1. AlH3(N(CH3)3) adsorbed on Ir(111) precovered with 2.5 Me-amd per nm², 1.61 nm² cell, Me-amd: N,N'-dimethylacetamidinate: rev-vdW-DF2 (remark: it may split as it lands) net Bader charge on the adsorbate 1.26 e, work function change on adsorption -0.74 eV, highest harmonic wavenumber of the adsorbate 3050 cm-1
2. CHCCCHCHCC on Rh(100): rev-vdW-DF2 net Bader charge on the adsorbate -0.92 e, work function change on adsorption (one adsorbate per 1.16 nm²) -0.61 eV, highest harmonic wavenumber of the adsorbate 3123 cm-1
3. N2 adsorbed on Mo(110) precovered with 3.6 PF3 per nm², 1.12 nm² cell: rev-vdW-DF2 net Bader charge on the adsorbate -1.37 e, work function change on adsorption 0.23 eV, highest harmonic wavenumber of the adsorbate 1111 cm-1
4. Ru(acac)3 adsorbed on Ru(0001) precovered with 3.1 C2H5 per nm², 1.59 nm² cell, acac: acetylacetonate: rev-vdW-DF2 net Bader charge on the adsorbate -1.11 e, work function change on adsorption -0.52 eV, highest harmonic wavenumber of the adsorbate 3101 cm-1
5. BCl<sub>3</sub> on 1 ML OH-capped Si(111) (one OH atop each top Si), coverage 0.87 per nm², intact: r2SCAN+rVV10 (remark: an idealized termination; a bond of the surface opens; some Bader basins are ill defined) net Bader charge on the adsorbate 0.07 e
6. SiH<sub>3</sub>CH<sub>3</sub> adsorbed on Si-terminated tetragonal MoSi<sub>2</sub>(112) precovered with 1.8 C<sub>6</sub>H<sub>6</sub> per nm², 1.65 nm² cell: rev-vdW-DF2 net Bader charge on the adsorbate -0.03 e, work function change on adsorption 0.00 eV, highest harmonic wavenumber of the adsorbate 3013 cm-1
7. Al(C<sub>2</sub>H<sub>5</sub>)<sub>3</sub>Cl(ads) on RuAl(110) with Al/Ru termination: rev-vdW-DF2 (remark: a bond is so stretched that an adsorbate may be little more than its pieces; some starts fell apart, so it may be short-lived) net Bader charge on the adsorbate -0.40 e, work function change on adsorption (one adsorbate per 1.01 nm²) -0.18 eV, highest harmonic wavenumber of the adsorbate 3006 cm-1
8. Ni(tmeda)Cl2 adsorbed on Al/Ni-terminated NiAl(110) precovered with 7.3 CH3 per nm², 1.64 nm² cell, tmeda: tetramethylethylenediamine: rev-vdW-DF2 net Bader charge on the adsorbate -0.67 e, work function change on adsorption -1.35 eV, highest harmonic wavenumber of the adsorbate 3059 cm-1